Relaxed structures from a DFT study of interstitial W in InAl3As4 (P-43m)

They can include metastable forms and reference structures, such as a clean host or a free molecule. Learned potentials proposed many of the starting structures, and made any amorphous part.

A periodic cell (Al18As24In6W, charge +4, atomic moments summing to 1.7 μB), relaxed in r2SCAN with forces of up to 0.13 eV/Å left:
49
Lattice="-5.7807 -5.7807 5.7807 -5.7807 5.7807 5.7807 -5.7807 0 -11.5614" pbc="T T T"
As -7.288 -1.496 -10.006
As -7.299 1.524 -7.263
Al -8.813 -2.715 -5.855
In -5.754 0.066 -5.791
Al -8.724 2.924 -5.794
As -9.983 -4.294 -4.286
As -13.061 -1.461 -4.258
As -7.271 -1.511 -4.287
As -10.084 1.521 -4.277
Al -11.613 -2.886 -2.904
Al -8.676 0.064 -2.908
Al -2.861 0.061 -2.87
Al -11.58 2.894 -2.875
Al -5.713 -2.688 -2.73
As -9.933 -1.614 -1.634
As -7.238 -4.287 -1.546
As -7.308 1.525 -1.496
As -4.193 -1.408 -1.409
As -13.105 1.504 -1.378
As -10.127 4.226 -1.433
In -11.432 -0.223 -0.198
Al -8.665 -2.892 0.038
In -5.803 0.052 0.036
Al -8.69 2.905 0.025
As -10.069 -4.251 1.533
As -7.313 -1.475 1.493
As -13.068 -1.428 1.505
W -13.004 1.468 1.465
As -10.218 1.497 1.513
As -4.283 1.544 1.522
As -7.333 4.299 1.515
Al -11.551 -2.854 2.944
Al -5.823 -2.882 2.885
Al -8.727 -0.032 2.919
Al -2.895 0.046 2.881
Al -5.832 2.889 2.878
Al -14.551 -0.113 3.016
As -4.355 -1.414 4.208
As -7.352 1.524 4.243
As -7.265 -4.24 4.329
As -10.047 -1.526 4.308
As -4.31 4.254 4.262
Al -8.661 -2.877 5.823
In -11.501 -0.061 5.831
In -5.838 0.052 5.766
Al -8.655 2.877 5.821
In -5.81 5.715 5.751
As -10.067 1.531 7.315
Al -8.729 -0.023 8.698

A periodic cell (Al18As24In6W, charge +2, atomic moments summing to 1.6 μB), relaxed in r2SCAN with forces of up to 0.12 eV/Å left:
49
Lattice="-5.7807 -5.7807 5.7807 -5.7807 5.7807 5.7807 -5.7807 0 -11.5614" pbc="T T T"
As -7.291 -1.485 -10.009
As -7.3 1.525 -7.263
Al -8.815 -2.744 -5.869
In -5.786 0.03 -5.771
Al -8.716 2.913 -5.788
As -10.039 -4.251 -4.289
As -7.296 -1.527 -4.271
As -10.087 1.524 -4.261
As -13.082 -1.467 -4.246
Al -11.596 -2.881 -2.891
Al -8.678 0.041 -2.893
Al -2.883 0.053 -2.861
Al -11.58 2.908 -2.852
Al -14.497 0.003 -2.842
Al -5.729 -2.755 -2.718
As -9.984 -1.569 -1.58
As -7.258 -4.252 -1.471
As -7.323 1.529 -1.479
As -10.098 4.28 -1.463
As -4.239 -1.407 -1.412
As -13.115 1.537 -1.4
In -11.475 -0.184 -0.127
Al -8.682 -2.878 0.044
In -5.821 0.05 0.05
Al -8.72 2.91 0.025
As -10.082 -4.257 1.535
As -13.092 -1.485 1.523
As -7.338 -1.462 1.523
W -13.046 1.485 1.487
As -10.197 1.534 1.531
As -4.301 1.546 1.525
As -7.34 4.291 1.528
Al -11.569 -2.866 2.94
Al -5.834 -2.868 2.898
Al -8.746 0.012 2.926
Al -2.901 0.052 2.884
Al -5.829 2.901 2.9
Al -14.485 -0.055 2.985
As -4.365 -1.399 4.226
As -7.281 -4.246 4.327
As -10.068 -1.508 4.308
As -7.354 1.539 4.277
As -4.309 4.267 4.278
Al -8.682 -2.87 5.818
In -11.539 -0.038 5.831
In -5.849 0.056 5.794
Al -8.679 2.908 5.83
In -5.787 5.749 5.777
As -10.08 1.534 7.325

A periodic cell (Al18As24In6W), relaxed in r2SCAN with forces of up to 0.12 eV/Å left:
49
Lattice="-5.7807 -5.7807 5.7807 -5.7807 5.7807 5.7807 -5.7807 0 -11.5614" pbc="T T T"
Al -8.664 0.005 -8.674
As -7.289 1.508 -7.276
Al -8.724 -2.85 -5.813
In -5.778 -0.011 -5.779
Al -8.673 2.91 -5.783
In -11.536 5.754 -5.784
As -10.065 -4.277 -4.264
As -7.291 -1.506 -4.269
As -10.064 1.515 -4.279
As -13.06 4.27 -4.268
Al -11.575 -2.902 -2.9
Al -8.656 0.02 -2.913
Al -2.878 0.006 -2.895
Al -11.568 2.88 -2.872
Al -5.74 -2.85 -2.845
As -9.996 -1.555 -1.571
As -7.273 -4.273 -1.497
As -4.253 -1.483 -1.484
As -13.106 1.52 -1.489
As -7.286 1.518 -1.509
As -10.067 4.259 -1.491
In -11.453 -0.11 -0.122
Al -8.66 -2.905 0.002
In -5.793 0.005 -0.004
Al -8.684 2.884 0.003
As -10.055 -4.274 1.506
As -13.08 -1.483 1.516
As -7.292 -1.504 1.502
W -13.027 1.456 1.463
As -10.074 1.517 1.522
As -4.277 1.5 1.501
As -7.289 4.269 1.5
Al -11.555 -2.871 2.885
Al -5.789 -2.897 2.881
Al -14.494 -0.029 2.939
Al -8.693 -0.008 2.89
Al -5.791 2.876 2.885
As -7.268 -4.287 4.283
As -10.04 -1.526 4.276
As -4.298 -1.483 4.257
As -7.3 1.5 4.275
As -4.279 4.256 4.261
Al -8.661 -2.905 5.783
In -11.546 -0.027 5.765
In -5.792 0.007 5.785
Al -8.665 2.885 5.793
As -7.291 -1.503 7.287
As -10.062 1.497 7.283
Al -8.683 -0.009 8.684

A periodic cell (Al18As24In6W, charge -2), relaxed in r2SCAN with forces of up to 0.14 eV/Å left:
49
Lattice="-5.7807 -5.7807 5.7807 -5.7807 5.7807 5.7807 -5.7807 0 -11.5614" pbc="T T T"
As -7.306 1.441 -7.29
As -10.019 4.211 -7.32
Al -8.625 -2.944 -5.857
In -5.595 0.041 -5.87
In -11.501 -0.024 -5.764
Al -8.664 2.807 -5.786
As -7.42 -1.221 -4.57
As -10.269 -4.279 -4.247
As -10.061 1.502 -4.246
W -8.14 -3.278 -3.199
Al -2.825 0.006 -2.951
Al -11.666 -2.868 -2.869
Al -8.657 -0.066 -2.879
Al -11.603 2.845 -2.903
Al -5.774 2.826 -2.934
Al -5.745 -2.816 -2.849
As -10.044 -1.583 -1.58
As -13.058 1.424 -1.591
As -10.051 4.188 -1.578
As -4.186 -1.457 -1.512
As -7.258 1.481 -1.523
Al -8.603 -2.88 -0.124
In -5.732 0.008 -0.032
Al -8.62 2.886 -0.042
In -12.347 0.881 0.895
As -12.966 -1.641 1.378
As -7.25 -1.506 1.429
As -9.978 -4.242 1.494
As -4.234 1.494 1.489
As -9.918 1.564 1.544
As -7.216 4.245 1.489
Al -5.786 -2.884 2.827
Al -14.383 -0.162 2.788
Al -8.61 -0.018 2.835
Al -2.889 -0.047 2.885
Al -5.766 2.839 2.879
As -7.236 -4.295 4.229
As -9.983 -1.578 4.188
As -4.302 -1.55 4.237
As -7.246 1.454 4.281
As -13.25 1.096 4.579
Al -8.631 -2.934 5.734
Al -8.628 2.879 5.747
In -5.76 5.706 5.709
In -11.377 -0.115 5.793
As -7.323 -1.501 7.228
As -10.017 1.518 7.269
As -7.278 4.256 7.26
Al -8.673 -0.025 8.634

A periodic cell (Al18As24In6W, charge -2, atomic moments summing to 1.3 μB), relaxed in r2SCAN with forces of up to 0.14 eV/Å left:
49
Lattice="-5.7807 -5.7807 5.7807 -5.7807 5.7807 5.7807 -5.7807 0 -11.5614" pbc="T T T"
As -7.25 1.471 -7.332
In -5.647 0.011 -5.865
Al -8.649 -2.908 -5.816
In -11.511 -0.02 -5.786
Al -8.621 2.812 -5.812
As -10.284 -4.279 -4.436
As -7.373 -1.209 -4.425
As -10.076 1.537 -4.29
W -8.168 -3.345 -3.21
Al -11.544 -2.888 -2.92
Al -14.417 -0.02 -2.919
Al -8.699 0.048 -2.88
Al -2.851 -0.012 -2.941
Al -5.791 2.843 -2.9
Al -11.597 2.857 -2.908
As -9.985 -1.575 -1.577
As -13.063 1.468 -1.578
As -10.054 4.206 -1.571
As -4.227 -1.505 -1.529
As -7.271 1.512 -1.488
Al -8.681 -2.898 -0.001
In -5.752 -0.023 -0.044
Al -8.618 2.92 -0.017
In -12.354 0.846 0.868
As -13.009 -1.632 1.429
As -10.052 -4.276 1.532
As -7.237 -1.528 1.465
As -9.896 1.502 1.491
As -4.244 1.484 1.457
As -7.203 4.27 1.494
Al -14.455 -0.104 2.78
Al -8.595 -0.025 2.848
Al -5.755 -2.899 2.859
Al -2.872 -0.012 2.862
Al -11.482 2.845 2.877
Al -5.76 2.834 2.857
As -7.245 -4.315 4.229
As -9.971 -1.577 4.202
As -4.266 -1.509 4.235
As -4.207 4.187 4.208
As -7.252 1.472 4.275
As -13.262 1.167 4.646
Al -8.61 -2.932 5.744
In -5.783 5.621 5.66
In -11.368 -0.072 5.766
Al -8.654 2.872 5.752
As -7.28 -1.507 7.242
As -10.002 1.504 7.292
As -7.296 4.245 7.256

A periodic cell (Al18As24In6W, charge -4), relaxed in r2SCAN:
49
Lattice="-5.7807 -5.7807 5.7807 -5.7807 5.7807 5.7807 -5.7807 0 -11.5614" pbc="T T T"
Al -8.523 0.009 -8.731
As -7.176 1.613 -7.417
In -5.493 0.202 -6.014
In -11.489 0.022 -5.842
Al -8.614 2.779 -5.799
Al -8.686 -2.668 -5.711
As -7.11 -1.117 -4.506
As -12.932 -1.539 -4.332
As -10.02 1.453 -4.248
As -10.201 -4.795 -3.825
W -8.41 -2.96 -3.155
Al -2.783 0.026 -3.02
Al -11.19 -2.744 -2.932
Al -5.858 -2.633 -2.906
Al -8.696 -0.216 -2.855
Al -11.702 2.676 -2.894
Al -5.751 2.771 -2.92
As -4.154 -1.421 -1.561
As -7.305 1.443 -1.522
As -13.275 1.462 -1.504
As -10.305 -1.195 -1.27
As -10.283 3.806 -1.28
Al -8.616 -2.71 -0.384
In -17.144 -0.004 -0.092
In -5.695 0.023 -0.058
Al -8.664 2.683 0.14
In -12.614 0.979 1.05
As -9.885 -4.14 1.427
As -7.218 -1.535 1.373
As -4.157 1.497 1.444
As -7.187 4.26 1.397
As -13.041 -1.622 1.499
As -10.073 1.466 1.698
Al -5.694 -2.876 2.765
Al -8.63 -0.099 2.834
Al -5.738 2.849 2.792
Al -14.667 -0.708 3.07
As -4.239 -1.441 4.148
As -7.142 -4.29 4.192
As -9.953 -1.637 4.221
As -7.244 1.467 4.19
As -4.206 4.15 4.185
As -13.591 0.988 4.413
In -11.492 0.035 5.535
Al -8.524 -2.925 5.731
Al -8.605 2.899 5.692
As -10.002 1.463 7.16
As -7.197 4.242 7.192
Al -8.636 -0.086 8.592

A periodic cell (Al18As24In6W, charge -4, atomic moments summing to 1 μB), relaxed in r2SCAN with forces of up to 0.26 eV/Å left:
49
Lattice="-5.7807 -5.7807 5.7807 -5.7807 5.7807 5.7807 -5.7807 0 -11.5614" pbc="T T T"
Al -8.638 -0.144 -8.644
As -9.985 -1.671 -7.217
As -7.376 1.402 -7.208
In -11.517 -0.132 -5.788
In -5.774 -0.136 -5.837
Al -8.667 2.848 -5.785
In -11.182 -5.534 -5.474
Al -8.835 -3.377 -5.513
As -7.322 -1.601 -4.311
As -10.07 1.439 -4.312
As -12.935 4.307 -4.33
As -10.555 -3.637 -3.748
Al -5.75 -2.84 -2.894
Al -8.646 -0.028 -2.914
Al -2.756 -0.028 -2.907
Al -11.476 2.858 -2.905
Al -12.083 -2.333 -2.325
As -7.311 -4.3 -1.669
As -13.215 1.671 -1.745
As -9.955 4.371 -1.677
As -7.191 1.482 -1.57
As -4.194 -1.497 -1.522
As -10.019 -1.315 -1.297
W -14.218 -0.21 -0.185
Al -8.628 2.938 -0.153
Al -8.624 -2.919 -0.082
In -5.757 -0.039 -0.028
In -11.608 0.064 0.255
As -9.939 -4.397 1.418
As -7.208 4.234 1.428
As -7.28 -1.523 1.488
As -4.232 1.4 1.501
As -9.962 1.624 1.51
As -13.264 -1.806 1.809
Al -14.66 0.335 2.361
Al -11.405 -2.946 2.751
Al -5.759 2.798 2.841
Al -5.789 -2.885 2.922
Al -8.644 0.018 2.856
As -4.351 4.216 4.144
As -9.991 -1.546 4.228
As -7.176 -4.356 4.343
As -7.247 1.452 4.284
In -11.575 0.006 5.634
Al -8.637 -2.96 5.766
Al -8.589 2.912 5.788
As -7.453 -1.415 7.242
As -10.149 1.567 7.178
Al -8.788 0.072 8.583

A periodic cell (Al18As24In6W, charge +6), relaxed in r2SCAN with forces of up to 0.12 eV/Å left:
49
Lattice="-5.7807 -5.7807 5.7807 -5.7807 5.7807 5.7807 -5.7807 0 -11.5614" pbc="T T T"
As -7.253 1.454 -7.293
Al -8.661 -2.663 -5.774
Al -8.659 2.708 -5.772
In -5.755 0.028 -5.728
As -9.982 -4.348 -4.324
As -7.231 -1.486 -4.24
As -10.067 1.455 -4.247
Al -11.398 3.04 -3.012
Al -5.754 -2.879 -2.864
Al -8.599 0.029 -2.891
Al -2.919 -0.007 -2.878
Al -11.701 -2.749 -2.763
Al -5.577 2.767 -2.729
As -9.952 -1.564 -1.57
As -7.222 -4.245 -1.468
As -4.279 -1.483 -1.497
As -7.273 1.548 -1.51
As -15.771 -1.436 -1.426
As -13.111 1.442 -1.437
As -10.064 4.267 -1.433
Al -8.603 -2.887 0.038
W -14.434 0.021 0.003
In -11.231 -0.013 0.006
In -5.766 0.015 0.004
In -0.297 -0.007 0.008
Al -8.617 2.9 0.022
As -13.111 -1.432 1.446
As -10.017 -4.255 1.484
As -7.258 -1.476 1.508
As -4.263 1.548 1.524
As -7.295 4.332 1.509
As -1.584 -1.556 1.583
As -9.991 1.554 1.563
Al -5.956 2.768 2.746
Al -5.793 -2.877 2.877
Al -8.614 -0.004 2.897
Al -2.939 0.03 2.907
Al -14.413 0.002 3.121
As -7.329 -4.226 4.237
As -10.018 -1.451 4.287
As -4.307 -1.489 4.252
As -7.295 1.53 4.317
In -5.777 0.026 5.743
Al -8.699 -2.878 5.777
In -11.542 -0.027 5.79
Al -8.712 2.896 5.761
As -7.256 -1.507 7.23
As -10.094 1.539 7.271
Al -8.684 0.006 8.465

A periodic cell (Al18As24In6W, charge -3, atomic moments summing to 0.7 μB), relaxed in r2SCAN:
49
Lattice="-5.7807 -5.7807 5.7807 -5.7807 5.7807 5.7807 -5.7807 0 -11.5614" pbc="T T T"
Al -8.551 0.02 -8.722
As -7.181 1.589 -7.404
In -5.51 0.171 -5.989
In -11.494 0.022 -5.836
Al -8.616 2.799 -5.814
Al -8.705 -2.689 -5.732
As -7.174 -1.08 -4.47
As -12.949 -1.537 -4.343
As -10.046 1.497 -4.263
As -10.153 -4.8 -3.87
W -8.356 -2.997 -3.204
Al -11.258 -2.802 -2.989
Al -2.792 0.041 -2.996
Al -5.841 -2.646 -2.883
Al -8.683 -0.083 -2.864
Al -11.717 2.702 -2.901
Al -5.736 2.791 -2.931
As -4.158 -1.414 -1.552
As -13.265 1.461 -1.521
As -7.282 1.485 -1.5
As -10.202 -1.318 -1.379
As -10.287 3.807 -1.278
Al -8.535 -2.761 -0.349
In -17.211 -0.02 -0.075
In -5.694 0.029 -0.047
Al -8.658 2.708 0.148
In -12.565 0.957 1.001
As -9.882 -4.153 1.42
As -7.206 -1.533 1.386
As -7.204 4.26 1.439
As -13.028 -1.626 1.48
As -4.173 1.513 1.456
As -10.055 1.472 1.69
Al -5.691 -2.879 2.778
Al -8.629 -0.09 2.839
Al -5.743 2.849 2.82
Al -14.657 -0.726 3.063
As -7.155 -4.271 4.204
As -9.968 -1.612 4.222
As -4.248 -1.436 4.155
As -7.249 1.465 4.202
As -4.222 4.175 4.204
As -13.516 0.969 4.357
In -11.501 -0.006 5.608
Al -8.551 -2.919 5.732
Al -8.619 2.892 5.692
As -10.007 1.464 7.168
As -7.238 4.246 7.208
Al -8.644 -0.085 8.598

A periodic cell (Al18As24In6W, charge -1, atomic moments summing to 0.3 μB), relaxed in r2SCAN:
49
Lattice="-5.7807 -5.7807 5.7807 -5.7807 5.7807 5.7807 -5.7807 0 -11.5614" pbc="T T T"
As -7.289 1.505 -7.287
Al -8.73 -2.856 -5.804
In -5.786 0.007 -5.77
Al -8.662 2.893 -5.773
In -11.543 5.75 -5.786
As -10.068 -4.281 -4.272
As -7.292 -1.514 -4.268
As -10.068 1.511 -4.278
As -13.058 4.264 -4.263
Al -11.569 -2.917 -2.902
Al -8.65 0.03 -2.917
Al -2.865 0.008 -2.888
Al -11.568 2.861 -2.858
Al -5.749 -2.855 -2.839
As -9.99 -1.568 -1.577
As -7.262 -4.277 -1.496
As -4.253 -1.468 -1.484
As -13.124 1.521 -1.491
As -7.289 1.516 -1.503
As -10.075 4.254 -1.481
In -11.437 -0.084 -0.141
Al -8.658 -2.923 -0.005
In -5.793 0.006 0.005
Al -8.697 2.868 0.006
As -10.045 -4.276 1.509
As -13.075 -1.487 1.509
As -7.297 -1.506 1.501
W -13.027 1.438 1.464
As -10.074 1.519 1.538
As -4.275 1.514 1.495
As -7.294 4.265 1.501
Al -11.567 -2.886 2.874
Al -5.782 -2.877 2.88
Al -14.498 -0.025 2.946
Al -8.688 -0.011 2.895
Al -2.887 0.007 2.873
Al -5.789 2.892 2.886
As -7.259 -4.275 4.28
As -10.046 -1.527 4.269
As -4.293 -1.468 4.254
As -7.301 1.509 4.273
As -4.275 4.252 4.267
Al -8.66 -2.887 5.777
In -11.544 -0.033 5.774
In -5.799 0.009 5.78
Al -8.666 2.905 5.789
As -7.288 -1.504 7.289
As -10.06 1.503 7.28
Al -8.69 -0.014 8.678

A periodic cell (Al18As24In6W, charge +1, atomic moments summing to 0.8 μB), relaxed in r2SCAN with forces of up to 0.12 eV/Å left:
49
Lattice="-5.7807 -5.7807 5.7807 -5.7807 5.7807 5.7807 -5.7807 0 -11.5614" pbc="T T T"
As -7.313 -1.498 -10.012
As -7.309 1.536 -7.266
Al -8.771 -2.753 -5.78
In -5.78 0.049 -5.774
Al -8.714 2.919 -5.772
In -11.57 5.747 -5.76
As -10.073 -4.259 -4.267
As -7.298 -1.454 -4.261
As -10.106 1.537 -4.252
Al -11.597 -2.872 -2.895
Al -2.888 0.044 -2.861
Al -8.687 0.059 -2.89
Al -5.769 -2.753 -2.802
Al -14.489 0.01 -2.834
Al -11.603 2.909 -2.834
As -9.992 -1.556 -1.573
As -7.267 -4.257 -1.489
As -7.319 1.539 -1.475
As -10.095 4.286 -1.466
As -4.26 -1.439 -1.445
As -13.116 1.528 -1.395
In -11.47 -0.167 -0.104
Al -8.662 -2.878 0.024
In -5.813 0.039 0.029
Al -8.72 2.916 0.033
As -10.064 -4.246 1.53
As -13.09 -1.485 1.525
As -7.315 -1.475 1.523
W -13.048 1.486 1.484
As -10.165 1.529 1.525
As -4.3 1.535 1.524
As -7.327 4.292 1.53
Al -11.569 -2.86 2.925
Al -5.817 -2.873 2.909
Al -14.5 -0.046 2.949
Al -8.737 0.008 2.904
Al -2.909 0.04 2.901
Al -5.824 2.896 2.903
As -7.279 -4.257 4.326
As -10.063 -1.506 4.303
As -4.334 -1.437 4.265
As -7.346 1.525 4.279
As -4.311 4.27 4.283
Al -8.682 -2.875 5.814
In -11.557 -0.028 5.809
In -5.836 0.041 5.796
Al -8.692 2.899 5.819
As -7.314 -1.467 7.315
As -10.084 1.521 7.319

A periodic cell (Al18As24In6W, charge +3, atomic moments summing to 2.4 μB), relaxed in r2SCAN with forces of up to 0.13 eV/Å left:
49
Lattice="-5.7807 -5.7807 5.7807 -5.7807 5.7807 5.7807 -5.7807 0 -11.5614" pbc="T T T"
As -7.288 -1.489 -10.008
As -7.3 1.527 -7.253
Al -8.825 -2.748 -5.88
In -5.774 0.046 -5.775
Al -8.717 2.933 -5.788
As -10.026 -4.293 -4.283
As -13.064 -1.473 -4.256
As -7.283 -1.537 -4.28
As -10.075 1.524 -4.271
Al -11.598 -2.89 -2.894
Al -8.673 0.047 -2.905
Al -2.869 0.05 -2.874
Al -11.585 2.889 -2.872
Al -5.665 -2.749 -2.755
As -9.954 -1.594 -1.612
As -7.246 -4.289 -1.532
As -7.299 1.527 -1.51
As -4.215 -1.409 -1.416
As -13.116 1.511 -1.403
As -10.132 4.223 -1.428
In -11.407 -0.166 -0.176
Al -8.664 -2.894 0.022
In -5.8 0.053 0.033
Al -8.68 2.895 0.017
As -10.069 -4.253 1.523
As -7.313 -1.478 1.489
As -13.079 -1.406 1.514
W -13.038 1.476 1.474
As -10.16 1.506 1.521
As -4.288 1.539 1.518
As -7.324 4.294 1.511
Al -5.822 -2.881 2.881
Al -11.549 -2.846 2.928
Al -8.71 -0.022 2.922
Al -2.898 0.05 2.886
Al -5.819 2.889 2.883
Al -14.572 -0.097 3.028
As -4.365 -1.407 4.216
As -7.268 -4.25 4.314
As -10.038 -1.523 4.302
As -7.342 1.53 4.259
As -4.31 4.256 4.264
Al -8.662 -2.886 5.815
In -11.505 -0.053 5.817
In -5.84 0.056 5.782
Al -8.66 2.895 5.819
In -5.797 5.726 5.752
As -10.065 1.527 7.31
Al -8.725 -0.023 8.698

A periodic cell (Al18As24In6W, charge +5, atomic moments summing to 0.8 μB), relaxed in r2SCAN with forces of up to 0.16 eV/Å left:
49
Lattice="-5.7807 -5.7807 5.7807 -5.7807 5.7807 5.7807 -5.7807 0 -11.5614" pbc="T T T"
As -7.307 -1.506 -10.019
As -7.38 1.486 -7.271
Al -8.699 -2.889 -5.964
In -5.632 0.181 -5.955
Al -8.725 2.894 -5.78
As -10.094 -4.281 -4.28
As -7.259 -1.496 -4.294
As -10.107 1.506 -4.313
Al -11.772 -2.881 -2.904
W -8.655 -2.887 -2.886
Al -2.863 -0.004 -2.869
Al -8.675 0.196 -2.882
Al -11.569 2.894 -2.927
Al -5.781 2.896 -2.855
As -13.057 1.488 -1.564
As -7.264 -4.297 -1.488
As -10.087 -1.508 -1.493
As -4.231 -1.482 -1.464
As -7.239 1.51 -1.463
As -10.084 4.21 -1.478
In -5.742 -0.005 0.019
Al -8.623 2.898 0.002
Al -8.663 -2.874 0.192
In -11.708 0.173 0.155
As -13.045 -1.567 1.477
As -7.237 -1.478 1.529
As -9.97 1.483 1.489
As -4.285 1.515 1.503
As -7.306 4.276 1.523
As -10.078 -4.297 1.565
Al -5.783 -2.909 2.89
Al -14.458 -0.186 2.886
Al -8.625 -0.006 2.922
Al -2.939 -0.005 2.858
Al -11.357 2.905 2.893
Al -5.786 2.866 2.887
As -10.032 -1.514 4.236
As -7.299 -4.236 4.27
As -4.323 -1.481 4.25
As -7.282 1.516 4.277
In -5.969 5.598 5.594
Al -8.7 -2.91 5.786
In -5.819 -0.004 5.753
Al -8.642 2.873 5.78
In -11.36 -0.183 5.963
As -7.332 -1.475 7.241
As -10.042 1.546 7.297
Al -8.699 -0.007 8.651
As -10.036 -1.515 10.032

A periodic cell (Al18As24In6W, charge +4, atomic moments summing to 1.5 μB), relaxed in r2SCAN:
49
Lattice="-5.7807 -5.7807 5.7807 -5.7807 5.7807 5.7807 -5.7807 0 -11.5614" pbc="T T T"
As -7.306 -1.511 -10.025
As -7.365 1.483 -7.28
Al -8.686 -2.876 -5.93
In -5.632 0.162 -5.941
Al -8.711 2.891 -5.779
As -10.1 -4.303 -4.305
As -7.234 -1.472 -4.327
As -10.086 1.506 -4.3
Al -11.739 -2.884 -2.9
W -8.667 -2.875 -2.889
Al -2.872 -0.007 -2.87
Al -8.668 0.135 -2.896
Al -11.563 2.891 -2.922
Al -5.79 2.89 -2.859
As -13.065 1.496 -1.559
As -7.246 -4.308 -1.47
As -10.116 -1.492 -1.457
As -4.242 -1.482 -1.466
As -7.264 1.506 -1.477
As -10.067 4.217 -1.492
In -5.76 0.003 0.012
Al -8.633 2.894 0.003
In -11.701 0.165 0.144
Al -8.669 -2.879 0.156
As -13.053 -1.557 1.484
As -7.252 -1.481 1.523
As -9.986 1.491 1.503
As -4.285 1.512 1.498
As -7.306 4.271 1.526
As -10.069 -4.292 1.563
Al -5.785 -2.898 2.889
Al -14.452 -0.141 2.889
Al -8.632 -0.005 2.919
Al -2.936 -0.007 2.86
Al -11.397 2.905 2.9
Al -5.785 2.864 2.889
As -10.036 -1.518 4.24
As -7.298 -4.242 4.267
As -4.314 -1.484 4.253
As -7.283 1.512 4.283
In -5.951 5.612 5.61
Al -8.692 -2.907 5.785
In -5.801 0.003 5.761
Al -8.653 2.874 5.78
In -11.384 -0.168 5.946
As -7.32 -1.479 7.246
As -10.047 1.539 7.299
Al -8.69 -0.007 8.652
As -10.035 -1.518 10.032

A periodic cell (Al18As24In6W, charge -2, atomic moments summing to 1.3 μB), relaxed in r2SCAN with forces of up to 0.21 eV/Å left:
49
Lattice="-5.7807 -5.7807 5.7807 -5.7807 5.7807 5.7807 -5.7807 0 -11.5614" pbc="T T T"
Al -8.643 -0.074 -8.655
As -9.962 -1.641 -7.242
As -7.365 1.434 -7.173
In -11.502 -0.108 -5.805
In -5.765 -0.114 -5.807
Al -8.734 2.777 -5.729
In -11.256 -5.567 -5.594
Al -8.821 -3.291 -5.542
As -7.334 -1.578 -4.305
As -12.972 4.331 -4.334
As -10.134 1.442 -4.234
As -10.507 -3.792 -3.856
Al -5.765 -2.825 -2.881
Al -8.667 -0.026 -2.887
Al -2.798 -0.022 -2.9
Al -11.511 2.962 -2.89
Al -11.95 -2.504 -2.493
As -7.31 -4.297 -1.66
As -13.052 1.481 -1.728
As -9.955 4.393 -1.653
As -7.217 1.49 -1.553
As -4.213 -1.484 -1.504
As -10.063 -1.388 -1.333
W -14.211 -0.124 -0.231
Al -8.639 -2.94 -0.069
Al -8.641 2.944 -0.133
In -5.762 -0.017 -0.007
In -11.532 -0.01 0.31
As -9.971 -4.374 1.445
As -7.235 4.26 1.44
As -7.295 -1.514 1.482
As -4.257 1.459 1.526
As -9.972 1.632 1.529
As -13.208 -1.758 1.703
Al -14.597 0.292 2.399
Al -11.417 -2.945 2.804
Al -5.793 -2.869 2.91
Al -8.645 0.024 2.867
Al -5.812 2.837 2.859
As -9.997 -1.531 4.243
As -4.246 4.175 4.181
As -7.202 -4.336 4.312
As -7.255 1.462 4.303
In -11.587 0.004 5.645
Al -8.64 -2.956 5.772
Al -8.615 2.911 5.793
As -7.41 -1.427 7.239
As -10.16 1.569 7.186
Al -8.787 0.071 8.534

A periodic cell (Al18As24In6W, charge -2, atomic moments summing to 1.3 μB), relaxed in r2SCAN with forces of up to 0.19 eV/Å left:
49
Lattice="-5.7807 -5.7807 5.7807 -5.7807 5.7807 5.7807 -5.7807 0 -11.5614" pbc="T T T"
Al -8.617 -0.01 -8.717
As -7.29 1.54 -7.327
In -5.529 0.162 -5.994
Al -8.595 -2.806 -5.856
In -11.481 -0.012 -5.817
Al -8.661 2.843 -5.767
As -7.185 -0.994 -4.459
As -10.067 1.504 -4.259
As -10.168 -4.592 -3.975
W -8.187 -2.955 -3.361
Al -5.698 -2.744 -2.986
Al -11.507 -2.894 -2.886
Al -8.671 -0.021 -2.88
Al -2.81 0.002 -2.945
Al -11.678 2.755 -2.917
Al -5.794 2.839 -2.899
As -13.163 1.397 -1.605
As -10.068 -1.485 -1.511
As -4.168 -1.473 -1.526
As -7.286 1.495 -1.484
As -10.206 3.909 -1.358
Al -8.671 -2.884 -0.092
In -17.246 -0.018 -0.07
In -5.722 -0.005 -0.057
Al -8.631 2.764 0.11
In -12.453 0.931 0.905
As -7.206 -1.558 1.411
As -9.983 -4.218 1.522
As -13.069 -1.573 1.509
As -4.218 1.493 1.457
As -7.208 4.276 1.46
As -9.956 1.422 1.602
Al -5.709 -2.912 2.797
Al -5.752 2.849 2.841
Al -8.59 -0.1 2.86
Al -14.64 -0.461 3.049
As -7.195 -4.282 4.216
As -9.991 -1.59 4.223
As -4.256 -1.502 4.183
As -7.232 1.452 4.234
As -4.235 4.198 4.219
As -13.407 1.161 4.375
In -11.5 -0.012 5.646
Al -8.598 -2.934 5.731
Al -8.605 2.872 5.723
As -7.208 -1.554 7.203
As -10.01 1.461 7.189
As -7.248 4.264 7.226
Al -8.657 -0.1 8.575
